Q: What does r2SCAN give for N on O's site next to a vacancy of O in cubic Y2O3 (Ia-3) (in its lowest form at each charge) (remark: not checked against measurements)?
A: The relaxation volume in charge state 0 is 3.7 Å³.

Q: What does HSE06 ΔSCF on r2SCAN geometries give for W replacing Sn (WSn) in tetragonal rutile tin(IV) oxide (charge +2, atom: O with 1 W at 1.93 Å and 2 Sn at 2.17 to 2.18 Å, 1.9 Å from the defect) (remark: such values missed their lab check)?
A: The O 1s core-level binding energy shift from the defect-free crystal is 1.20 eV.